* HfP$_4$ScZr$_2$ (P2/m, no. 10): DFT-r2SCAN average interband ε₂ between 800 and 2500 nm 12
* C$_2$PSnV$_4$ (P-6m2, no. 187): DFT-r2SCAN band center ε_2p − E$_F$ of occupied C states -4.51 eV, electron occupation of the 3p subshell per phosphorus atom 3.6, band center ε_3p − E$_F$ of occupied P states -4.39 eV
* AgLa$_2$Sn$_3$ (Fmmm, no. 69): DFT-r2SCAN computed band-gap energy (incl. SOC) 0.00 eV
* GaMgRh$_4$Sc$_2$ (P4/mmm, no. 123): DFT-r2SCAN shear elastic modulus 74.7 GPa, E-modulus 194 GPa, ν 0.30, density ρ 8.14 g/cc, modulus of hydrostatic compression 159 GPa, universal anisotropic index 0.00
* AsS$_2$ (C2/m, no. 12): r²SCAN+rVV10 formation enthalpy -0.08 eV per atom
* inverse trirutile Cr$_2$O$_6$W (P4$_2$/mnm, no. 136): DFT-HSE06 computed E$_g$ (direct) 3.08 eV, computed band-gap energy (incl. SOC) 2.81 eV
* MgTi$_2$Zr (P4mm, no. 99): DFT-r2SCAN interband ε$_2$ at 0.5 eV 65, interband ε$_2$ at 0.75 eV 43, interband ε$_2$ at 1 eV 44, interband ε$_2$ at 1.25 eV 47, interband ε$_2$ at 1.5 eV 45, interband ε$_2$ at 2 eV 25
* AlSc$_6$Zr (Cmmm, no. 65): DFT-r2SCAN maximum local spin magnetic moment μ$_{spin}$ within a sphere 0.37 μB